DFT results

r2SCAN+rVV10 gives tetragonal (P42/nmc) Hf0.5Zr0.5O2 with Ga on 12.5% of the cation sites and compensating vacancies on 3.12% of the O sites (clamped to the polar phase's (111) plane at +2% biaxial strain, in its own lowest orientation, one quasi-random Hf14Zr14Ga4O62 cell) (remark: the tetragonal cell is distorted, and is tetragonal only on average) an effective coordination number of O of 3.1 and a mean bond length of O of 2.104 Å. r2SCAN+rVV10 predicts that t-Hf0.5Zr0.5O2:Ga (P42/nmc) with 6.25% Ga on the cation sublattice and 1.56% charge-compensating V_O on the O sublattice (clamped to the polar phase's (111) plane at -3% biaxial strain, in its own lowest orientation, one quasi-random Hf15Zr15Ga2O63 cell) (remark: the tetragonal cell is distorted, and is tetragonal only on average) has an effective coordination number of O of 3.2 and a mean bond length of O of 2.111 Å.